Computed values

At the HSE06 on r2SCAN geometries level, an O atom (bonded to 1 In and 2 Ga; 2.59 Å from the defect) at interstitial H (charge -1; as H on metal; nearest metals Ga at 1.7 Å, Zn at 1.8 Å, Ga at 3.1 Å, In at 3.4 Å and In at 3.5 Å) in amorphous InGaZnO4 of low density (4.75 g/cm³) (remark: such values missed their lab check; a learned potential made the glass; usually not the lowest form at this charge) shows a C_Q (e²qQ/h) of ¹⁷O of 4.64 MHz.